SiO2 on Si3N4 (model 2), Si atom (bonded to 4 N at 1.67 to 1.72 Å; 1.7 Å into the amorphous Si3N4 from the interface) in a stack
functional: HSE06 ΔSCF
remark: atoms' shifts narrowly missed their lab check; one small model of the interface; the frozen core made Si's shifts 12% too large in test molecules
Si 2p chemical shift from the average binding energy in the bulk-like region of the amorphous Si₃N₄: -0.16 eV

Al₃Sc (Pm3̄m, #221), isolated 1.02 nm thick (100) slab, thickness 5 atomic layers, two Al-terminated surfaces, plus an ordered top-side H adlayer, areal density 6 at./nm², T = 300 K, I ∥ [011]
functional: RPBE on rescaled r2SCAN geometries
remark: not checked against measurements
ballistic conductance per unit width G/W: 7.59 G₀/nm
ballistic conductance per unit area: 0.569 ×10¹⁵ S/m²
(G_bal/A)/(G_bal/A)_bulk: 1.01
ratio of electrical conductivity to that of the bulk for a common constant relaxation time: 0.819
fraction of the adsorbate-free film's ballistic conductance along the same lattice direction: 1.05